Calculations on Am2Ti2O5S2 (I4/mmm) with r2SCAN yield a calculated band gap with SOC of 0.00 eV.
Calculations on Pt$_{3}$Bi$_{4}$Te$_{2}$ (No. 157) with HSE06 yield a calculated band gap with SOC of 0.00 eV.
Calculations on Y$_{2}$Pt$_{4}$Ga$_{3}$Ge (No. 115) with r2SCAN yield a calculated band gap with SOC of 0.00 eV.
Calculations on Sc$_{2}$HfIr$_{9}$ (No. 123) with r2SCAN yield a calculated band gap with SOC of 0.00 eV.
Calculations on CsRbCd$_{2}$Sb$_{2}$ (No. 99) with HSE06 yield a calculated band gap with SOC of 0.00 eV.
Calculations on TaNi2Pt (I-4m2) with r2SCAN yield a calculated band gap with SOC of 0.00 eV.
Calculations on CaPt$_{3}$As (No. 129) with r2SCAN yield a calculated band gap with SOC of 0.00 eV.
With r2SCAN, we obtain for Sr$_{2}$MgPt$_{4}$Si$_{3}$ (No. 115) a calculated band gap with SOC of 0.00 eV.
With r2SCAN, we obtain for Y$_{2}$Ni$_{15}$Ir$_{2}$ (No. 166) a calculated band gap with SOC of 0.00 eV.
With HSE06, we obtain for Ni$_{3}$Sb$_{2}$ (No. 72) a calculated band gap with SOC of 0.00 eV.
Calculations on Zr2Zn2Sn (Cmmm) with r2SCAN yield a calculated band gap with SOC of 0.00 eV.
Calculations on YTi4Ir5 (P4/mmm) with r2SCAN yield a calculated band gap with SOC of 0.00 eV.
With HSE06, we obtain for BiGaSe (No. 156) a calculated band gap with SOC of 0.00 eV.
Calculations on Mg$_{4}$Sn$_{3}$ (No. 71) with r2SCAN yield a calculated band gap with SOC of 0.00 eV.
With r2SCAN, we obtain for NbMnIrAl (No. 216) a calculated band gap with SOC of 0.00 eV.
Calculations on CaCdSn (No. 189) with HSE06 yield a calculated band gap with SOC of 0.00 eV.
Calculations on MgPt$_{2}$Sn$_{2}$ (No. 12) with r2SCAN yield a calculated band gap with SOC of 0.00 eV.
Calculations on K4La3NpS8 (R-3m) with r2SCAN+rVV10 yield a calculated band gap with SOC of 0.83 eV.
With r2SCAN, we obtain for VFePdPt (I-4m2) a calculated band gap with SOC of 0.00 eV.
With HSE06, we obtain for FrPtP (P21/c) a calculated band gap with SOC of 0.00 eV.
With r2SCAN, we obtain for L12 MgPt$_{3}$ a calculated band gap with SOC of 0.00 eV.
Calculations on BaPdPtBi2 (P21/m) with HSE06 yield a calculated band gap with SOC of 0.00 eV.
With r2SCAN, we obtain for Au$_{7}$In$_{3}$ (No. 165) a calculated band gap with SOC of 0.00 eV.
Calculations on Y$_{6}$P$_{2}$Te$_{3}$Se (No. 12) with HSE06 yield a calculated band gap with SOC of 0.00 eV.
Calculations on Ca5Pt2Sn5 (C2/m) with r2SCAN yield a calculated band gap with SOC of 0.00 eV.
Calculations on Pt$_{6}$GaBi (No. 123) with HSE06 yield a calculated band gap with SOC of 0.00 eV.
Calculations on Ba$_{3}$TlBr (No. 11) with r2SCAN+rVV10 yield a calculated band gap with SOC of 0.00 eV.
With r2SCAN, we obtain for LaMg$_{2}$Ir (No. 63) a calculated band gap with SOC of 0.00 eV.
With r2SCAN, we obtain for YAu2Ga (P63/mmc) a calculated band gap with SOC of 0.00 eV.
Calculations on La$_{6}$Co$_{13}$Sb (No. 140) with r2SCAN yield a calculated band gap with SOC of 0.00 eV.
With r2SCAN, we obtain for TaNbO$_{4}$ (No. 65) a calculated band gap with SOC of 0.00 eV.
Calculations on Sc$_{4}$TiPt$_{5}$ (No. 123) with r2SCAN yield a calculated band gap with SOC of 0.00 eV.